Simulation summary

TASK gives B3 AlAs (-2% axial strain in the [111] direction) a theoretical band gap E$_g$ of 2.3 eV. When unstrained AlAs (cubic, F-43m) is measured, the band gap is 2.16 eV (indirect).

DFT-LDA predicts that ordered Al$_{0.5}$In$_{0.5}$Sb (#115) has a theoretical band gap E$_g$ of 0.6 eV.